First-principles data

* CsRb2CaH5 (Immm, orthorhombic): r2SCAN+rVV10 K0 17 GPa
* CaHf31C16N16 (Cm, monoclinic), (110) surface plane: r2SCAN meta-GGA (remark: on the CaHf7C3N5 side of (110), C next to Hf, H to C) E_ads(dissociated CH4, adjacent fragments, r2SCAN) 0.14 eV
* uranium trialuminide (P63/mmc, hexagonal): r2SCAN meta-GGA degree of current spin polarization (negative when minority-spin dominated) 0.00 %, ħω_p (minimum over directions) 2.27 eV, maximum plasma frequency over all directions 2.93 eV, resistivity–mean free path product 24.3 10⁻¹⁶ Ω m², best-axis ρλ product 20.1 10⁻¹⁶ Ω m², (ρλ)_max (worst axis) 27.0 10⁻¹⁶ Ω m²
* ε-iron monosilicide, single arsenic impurity atom: r2SCAN meta-GGA arsenic heat of solution 0.75 eV, solution enthalpy ΔH_sol of As at the solid solubility limit 0.86 eV, ΔV per As atom 2.9 Å3, change in heat of solution ΔH_sol on going from the elemental reference to saturation 0.11 eV
* Hf3MnBe5 (P-62m, hexagonal): r2SCAN meta-GGA shear modulus of elasticity 74 GPa, modulus of elasticity 185 GPa
* Ba4Ni4MoO3(PO4)(P2O7)3 (P1, triclinic): r2SCAN+U D_calc 4.44 g/cm³, energy above the convex hull of competing phases 50 meV/atom
* GdAg7ZnSn3Te4Se8 (P1, triclinic): r2SCAN+rVV10 (remark: the magnetic order is undecided) largest atomic magnetic moment 6.99 Bohr magnetons, saturation magnetic polarisation Js 0.12 T, energy of the lowest non-ferromagnetic order relative to the ferromagnetic state 0.0 meV per magnetic atom
* vanadium diarsenide (I4/mcm, tetragonal): r2SCAN meta-GGA V/N 16 Å3/atom
* VMoTc2 (Fm-3m): r2SCAN meta-GGA V/N 14 Å3/atom
* Sr5Ca2Mg4O5N4 (R3m, rhombohedral): DD-r2SCANH with spin-orbit coupling calculated energy band gap 3.9 eV
* ordered CuIn0.5Ga0.5TeSe (C2, monoclinic): r2SCAN+rVV10 V/N 26 Å3/atom
* YB6 (Pm-3m): r2SCAN meta-GGA D_calc 3.73 g/cm³, energy above the convex hull of competing phases 15 meV/atom, DOS at the Fermi level 0.11 per eV per atom; vs experiment: density 3.723 g/cm³ (X-ray density)
* LiW3Si6 (P4/nmm): r2SCAN+rVV10 ΔEf -0.2 eV/atom
* tungsten aluminium boride MAB phase, hydrogen at an interstitial site (H_i): r2SCAN meta-GGA binding energy of an extra hydrogen atom to the host lattice -1.30 eV, volume change on inserting one H atom 2.2 Å3, net cell magnetic moment change ΔM for one added H atom 0.00 Bohr magnetons
* Sm2AlCrO6 (P21/c, monoclinic): r2SCAN+U K0 201 GPa
* AcTaO4 (Cmc21, orthorhombic): DD-r2SCANH with spin-orbit coupling calculated energy band gap 5.5 eV
* Li2LaAlO4 (P3121, trigonal): HSE06 hybrid DFT calculated smallest valence-to-conduction band separation at the same k-point 5.51 eV, D_calc 4.43 g/cm³
* Cr4SiB4 (Immm, orthorhombic): DFT (PBEsol) magnetic moment per atom 0.0 μB per atom
* HfZr3C4 (Pm-3m): r2SCAN meta-GGA magnetic moment per atom 0.0 μB per atom
* V2Si4O13 (C2, monoclinic): r2SCAN+U ΔV/V0 on Li insertion -5.5 %, V_avg for Li intercalation 3.03 V, E_hull of the Li-filled phase (that phase excluded from the hull) 55 meV/atom, moles of Li atoms taken up per mole of host formula units 2, mean binding energy of lithium atoms in the host's interstices 3.03 eV
* Co2TaTe2 (Pnma, orthorhombic): r2SCAN+rVV10 energy barrier for interlayer sliding 0.95 meV/Å^2, sliding energy barrier (higher value if there are two interlayer gaps) 0.95 meV/Å^2
* Ag2ZnSnTe4 (I-4, tetragonal): HSE06+D3 V/N 31 Å3/atom
* Sr3LaAlNb4SiO14 (P21, monoclinic): r2SCAN meta-GGA ΔEf -3.1 eV/atom
* Rh5Cd2SiB2 (P4/mbm): DFT-LDA K0 248 GPa